With DFT-HSE06, we obtain for Li on Sr's site in Sr2YAg5S6 [C2/m] a trap level Et − Ev (0/-1) of 0.06 eV and a trap depth Ec − Et (0/-1) of 2.23 eV.
Calculations on a chlorine dopant on a sulfur site in Ag3NbS4 [#215] with r2SCAN+rVV10 with HSE06 band edges yield a trap level Et − Ev (+1/0) of 1.38 eV, a trap depth Ec − Et (+1/0) of 1.18 eV, a trap level Et − Ev (0/-1) of 1.61 eV and a trap depth Ec − Et (0/-1) of 0.94 eV.
Calculations on a fluorine dopant on an oxygen site in C20H14O2 [#2] with DFT-HSE06 (remark: further charges may be stable) yield a trap level Et − Ev (+1/0) of 1.46 eV and a trap depth Ec − Et (+1/0) of 2.12 eV.
Calculations on a platinum interstitial in quartz (silicon(IV) oxide) [#154] with DD-RSH-CAM (remark: further charges may be stable) yield a trap level Et − Ev (0/-2) of 8.58 eV and a trap depth Ec − Et (0/-2) of 2.36 eV.
With DFT-HSE06, we obtain for a potassium dopant on a barium site in AgAuBa4O6 [#63] (on the 8e position, fractional coordinates 0.35, 0, 0) (remark: further charges may be stable) a trap level Et − Ev (0/-1) of 0.05 eV and a trap depth Ec − Et (0/-1) of 3.01 eV.
Calculations on a sulfur-on-cadmium antisite in Cd3O2S [#9] (Wyckoff site 4a, x = 0, y = 0.08, z = 0) with DFT-HSE06 yield a trap level Et − Ev (+4/+3) of 0.93 eV, a trap depth Ec − Et (+4/+3) of 0.21 eV, a trap level Et − Ev (+3/+2) of 1.02 eV and a trap depth Ec − Et (+3/+2) of 0.12 eV.
With DFT-HSE06, we obtain for an oxygen dopant on a fluorine site in fluorite calcium difluoride (remark: the host may rearrange around O_F(+1)) a trap level Et − Ev (+1/0) of 2.19 eV and a trap depth Ec − Et (+1/0) of 7.27 eV.
With DFT-HSE06, we obtain for a defect pair of a calcium dopant on a zirconium site and a strontium dopant on a zirconium site in monoclinic zirconium oxide (remark: the host may rearrange around Ca_Zr–Sr_Zr(+1); a lower state of Ca_Zr–Sr_Zr(+1) may be missing; the host may rearrange around Ca_Zr–Sr_Zr(0)) a trap level Et − Ev (+1/0) of 0.85 eV and a trap depth Ec − Et (+1/0) of 4.36 eV.
With DFT-HSE06, we obtain for Se vacancy in AgMgGaSe3 [Cm] (site 2a at 0.5 0 0.72) a trap level Et − Ev (+2/0) of 0.21 eV and a trap depth Ec − Et (+2/0) of 1.09 eV.
Calculations on a magnesium dopant on an yttrium site in fergusonite yttrium orthoniobate with DFT-HSE06 yield a trap level Et − Ev (+3/+2) of 0.41 eV and a trap depth Ec − Et (+3/+2) of 4.83 eV.
With DFT-HSE06, we obtain for a defect pair of a boron dopant on a beryllium site and a fluorine dopant on an oxygen site in bromellite (beryllium monoxide) (remark: B_Be–F_O(-3) can rearrange into a lower defect; B_Be–F_O can rearrange into a lower defect) a trap level Et − Ev (-2/-3) of 8.07 eV and a trap depth Ec − Et (-2/-3) of 1.50 eV.
Calculations on a titanium self-interstitial in CaO5Ti2 [#55] with DD-RSH-CAM yield a trap level Et − Ev (+4/+3) of 3.37 eV, a trap depth Ec − Et (+4/+3) of 2.16 eV, a trap level Et − Ev (+3/+2) of 4.29 eV and a trap depth Ec − Et (+3/+2) of 1.24 eV.
With DFT-HSE06, we obtain for a vacant lead site in PbSnTe2 [#123] a trap level Et − Ev (0/-1) of 0.00 eV, a trap depth Ec − Et (0/-1) of 0.28 eV, a trap level Et − Ev (-1/-2) of 0.00 eV and a trap depth Ec − Et (-1/-2) of 0.28 eV.
Calculations on Mg on La's site in delafossite LaCuO2 [R-3m] with r2SCAN with HSE06 band edges (remark: further charges may be stable) yield a trap level Et − Ev (0/-1) of 0.92 eV and a trap depth Ec − Et (0/-1) of 2.95 eV.
Calculations on a zinc self-interstitial in F7K3Zn2 [#139] with r2SCAN with HSE06 band edges (remark: further charges may be stable) yield a trap level Et − Ev (+2/0) of 4.28 eV and a trap depth Ec − Et (+2/0) of 2.35 eV.
With DFT-HSE06, we obtain for a cobalt dopant on a titanium site in Ca2O8Ti3 [#12] (Wyckoff site 2a, x = 0, y = 0, z = 0) (remark: further charges may be stable) a trap level Et − Ev (+1/0) of 0.60 eV, a trap depth Ec − Et (+1/0) of 3.81 eV, a trap level Et − Ev (0/-1) of 1.74 eV, a trap depth Ec − Et (0/-1) of 2.67 eV, a trap level Et − Ev (-1/-2) of 2.89 eV and a trap depth Ec − Et (-1/-2) of 1.53 eV.